clean Cu(111) surface, reaction HfCp(NMe2)3 → Hf(C5H5)(NMe2)2* + NMe2* (HfCp(NMe2)3 = (cyclopentadienyl)tris(dimethylamido)hafnium) at a full inhibitor layer of pivalic acid (bound by tBuCOOH → C5H9O2* + ½ H2; 3.4 per nm²), 1.48 nm² supercell, gas pressure 10 Pa; transition-state theory on rev-vdW-DF2//r²SCAN+rVV10 (remark: not checked against measurements; a structure isn't fully relaxed; from a constrained structure, not a true saddle; the inhibitors move aside, over an unknown barrier; with estimated vibrations); log10 of the rate constant from the adsorbed state in s⁻¹ at 250 °C -27.2